First-principles data

additional B atom in a-Ta$_4$N$_5$, in one cell, at the highest saddle of the easiest endless path, with nearby atoms N 1.43, Ta 2.16, Ta 2.28, Ta 2.52, Ta 2.64 Å away by DFT (r2SCAN) (remark: a learned potential made the glass) -> Bader charge Q$_B$ of boron 0.60 e, approximate volume change per added B atom 7.5 Å³, largest shift in a host atom's position (one nitrogen atom) 0.52 Å
PtAl2 [Fm-3m], B migration by the interstitial mechanism, at rest B takes a site of Pt and pushes that atom out, at the highest saddle for diffusion in three dimensions, B next to 2 Al and 2 Pt by DFT (r2SCAN) -> QTAIM atomic charge q(B) -0.81 e, boron atomic volume V from Bader partitioning 12.8 Å³